DFT results

According to r2SCAN, a Ga atom (bonded to 4 O; 3.26 Å from the defect) at an O vacancy (charge +2; the missing O was bonded to 2 In, 1 Ga and 1 Zn; nearest metals Zn at 2.0 Å, In at 2.4 Å, Ga at 2.6 Å, In at 2.8 Å and Zn at 3.2 Å) in a-InGaZnO4 model prepared by cooling at 3 K/ps (remark: not checked against measurements; a learned potential made the glass; without the cell's charged background, about 0.2 eV higher per unit of positive charge; with the core hole its sign may differ) has an initial-state gallium 1s core-electron binding energy minus its mean value in the film without defects of -0.38 eV and a Ga 1s binding energy shift in the initial-state approximation, relative to the same atom without the defect of -0.07 eV.